Calculated properties

r2SCAN predicts that an O atom (bonded to 1 In, 1 Ga and 1 Zn; 2.54 Å from the defect) at an O vacancy (charge 0; the missing O was bonded to 1 Ga and 2 Zn; nearest metals Zn at 1.6 Å, Ga at 1.7 Å, Zn at 1.8 Å, Zn at 2.7 Å and Zn at 3.3 Å) in amorphous InGaZnO4 (remark: not checked against measurements; a learned potential made the glass; with the core hole its sign may differ) has an O 1s binding energy shift in the initial-state approximation, relative to the O mean in the pristine film of -0.05 eV and an initial-state contribution to the O 1s binding energy shift, referenced to the same atom with no defect present of 0.19 eV.
HSE06 ΔSCF on r2SCAN+rVV10 geometries gives a C atom (in C3H10HfNO2; bonded to 3 H and C) of the adsorbed product of the step O-Hf(NEtMe)2(OH)* + H2O → O-Hf(NEtMe)(OH)2* + HNEtMe (earlier: Hf(NEtMe)4 binds at O-H and loses NEtMe as HNEtMe, then H2O replaces the grafted group's NEtMe with OH, releasing HNEtMe) on α-cristobalite SiO2(101) surface with 4.9 single silanol groups per nm² (surface concentration Γ = 0.61 nm⁻²) (remark: not checked against measurements; the product may have lower forms) a C 1s XPS chemical shift with respect to C bonded to 3 H and one C in gaseous tetrakis(ethylmethylamido)hafnium of 0.20 eV.